Relaxed structures from a DFT study of the aqueous cleavage of the Si-Br bond of Si(SiH3)3-Br (a cluster model of silicon after a halogen's etch) by F⁻; 6 further explicit waters

They can include metastable forms and fragments. Learned potentials proposed many of the starting structures.

The reactants' complex (1 Br, 1 F, 21 H, 6 O and 4 Si atoms, charge -1, singlet), relaxed in B3LYP-D4 in a continuum of water:
33
pbc="F F F"
Si 0.089 -2.765 -0.978
Si 1.224 -1.014 -2.052
Si -0.139 0.654 -2.974
Si 3.15 -0.265 -0.941
Br 2.128 -2.102 -3.955
F -2.14 0.315 0.992
O 0.314 0.164 0.052
O 0.85 -0.903 2.644
O -1.812 -1.82 2.489
O -0.746 1.53 2.974
O -2.321 2.645 -0.209
O 0.33 2.887 0.719
H -1.279 -2.342 -0.585
H -0.022 -3.941 -1.878
H 0.828 -3.177 0.244
H 0.338 1.996 -2.551
H -0.124 0.598 -4.46
H -1.541 0.481 -2.514
H 3.344 -1.041 0.311
H 4.355 -0.441 -1.794
H 3.027 1.174 -0.594
H 0.528 1.116 0.181
H -0.645 0.125 0.315
H 0.868 -0.565 1.723
H -0.023 -1.354 2.686
H -2.008 -1.053 1.888
H -1.902 -2.606 1.931
H -0.085 0.821 3.1
H -1.351 1.134 2.302
H -2.447 2.495 -1.157
H -2.328 1.739 0.2
H -0.546 2.957 0.278
H 0.088 2.558 1.613

The products' complex (1 Br, 1 F, 21 H, 6 O and 4 Si atoms, charge -1, singlet), relaxed in B3LYP-D4 in a continuum of water:
33
pbc="F F F"
Si 1.959 1.712 -2.462
Si 2.731 1.943 -0.252
Si 1.806 3.758 0.923
Si 2.83 -0.068 0.964
Br -0.339 1.14 0.098
F 4.343 2.373 -0.436
O -3.511 -2.124 1.479
O -3.203 -1.821 -1.211
O -3.37 0.98 -1.355
O -0.429 -1.92 -1.42
O -0.965 -1.41 2.261
O 0.287 -3.38 0.833
H 1.493 0.333 -2.751
H 3.094 2.003 -3.388
H 0.872 2.672 -2.779
H 1.268 3.353 2.247
H 2.886 4.759 1.169
H 0.737 4.44 0.149
H 2.289 -1.211 0.188
H 4.263 -0.366 1.258
H 2.118 0.021 2.263
H -0.774 -0.625 1.709
H -3.433 -2.063 0.49
H -2.228 -1.924 -1.326
H -3.347 -0.852 -1.304
H -4.021 1.34 -0.732
H -2.503 1.151 -0.93
H -0.131 -2.494 -0.674
H -0.285 -1.012 -1.086
H -1.895 -1.654 2.029
H -3.684 -3.06 1.661
H 1.245 -3.309 0.959
H -0.101 -2.688 1.428

An intermediate (1 Br, 1 F, 21 H, 6 O and 4 Si atoms, charge -1, singlet), relaxed in B3LYP-D4 in a continuum of water:
33
pbc="F F F"
Si 2.662 1.206 0.903
Si 0.475 1.256 1.739
Si 0.032 -0.077 3.61
Si -0.623 3.32 1.638
Br 1.919 2.744 3.83
F -0.032 -0.491 -3.436
O -0.53 1.396 -1.82
O 0.113 -2.055 0.129
O 1.686 -1.855 -2.069
O -0.447 0.345 0.483
O -2.112 -2.02 -3.346
O -2.162 -3.134 -0.872
H 3.186 2.57 0.637
H 2.68 0.472 -0.399
H 3.591 0.494 1.816
H -0.821 -1.236 3.21
H 1.278 -0.629 4.198
H -0.712 0.678 4.649
H 0.306 4.417 1.273
H -1.29 3.645 2.924
H -1.686 3.272 0.59
H -0.35 0.665 -2.496
H -1.405 1.752 -2.034
H 0.731 -2.038 -0.651
H -0.708 -2.506 -0.205
H 2.409 -1.25 -1.84
H 1.061 -1.312 -2.631
H -0.517 0.775 -0.458
H -0.224 -0.686 0.344
H -1.322 -1.407 -3.402
H -2.884 -1.463 -3.525
H -2.128 -4.094 -0.995
H -2.176 -2.754 -1.791

An intermediate (1 Br, 1 F, 21 H, 6 O and 4 Si atoms, charge -1, singlet), relaxed in B3LYP-D4 in a continuum of water:
33
pbc="F F F"
Si 0.005 -2.527 -3.165
Si -0.565 -1.993 -0.959
Si -2.678 -2.664 -0.205
Si 1.176 -2.011 0.606
Br -0.147 -4.845 -0.695
F -0.831 -0.283 -1.116
O 0.88 1.955 -1.548
O 3.066 1.819 0.101
O -0.258 1.112 3.065
O 1.6 2.997 2.078
O -0.46 3.573 0.273
O -2.003 1.302 0.84
H -0.014 -1.291 -4.005
H -0.961 -3.48 -3.769
H 1.373 -3.097 -3.256
H -3.327 -3.609 -1.149
H -2.61 -3.289 1.141
H -3.575 -1.474 -0.09
H 0.776 -2.689 1.865
H 2.392 -2.668 0.064
H 1.558 -0.612 0.961
H 0.381 2.587 -0.975
H 0.366 1.129 -1.489
H 2.315 1.793 -0.546
H 3.216 0.892 0.343
H -0.907 1.128 2.333
H 0.428 1.755 2.788
H 2.229 2.588 1.428
H 2.12 3.625 2.601
H -1.115 2.88 0.508
H 0.232 3.495 0.966
H -2.965 1.192 0.882
H -1.7 0.711 0.123
